Computed values

β-Si3N4(0001) with 6.0 Si-H and 6.0 NH per nm², surface Si atom (bonded to 3 N, and to O of the adsorbate; 0.2 Å below the adsorbate-free surface's top heavy atom) beside reacted O2 (turned into HO2 (with H from the slab, on Si)), coverage 0.67 per nm² by r²SCAN on r²SCAN+rVV10 geometries (remark: other products may be lower) -> ground-state Bader charge of Si 3.11 e, atoms-in-molecules (AIM) charge on Si with the core vacancy present and its charge counted 3.14 e
clean NiSi(010) surface (indexed in Pnma with b as the shortest axis), Si atom (in C3H10NSi; bonded to N and 3 C) of reacted SiMe3(NHSiMe3) (split into C3H9Si (on Si) and C3H10NSi (on Si)), coverage 0.44 per nm² by r²SCAN on r²SCAN+rVV10 geometries (remark: the thin slab distorts; the surface is metastable, as it has a lower form; other products may be lower) -> ground-state Bader charge of Si 2.87 e, atoms-in-molecules (AIM) charge on Si with the core vacancy present and its charge counted 2.19 e, change in adsorbate Bader electron population from the ground state to the core-hole state (overestimates electron transfer) 0.40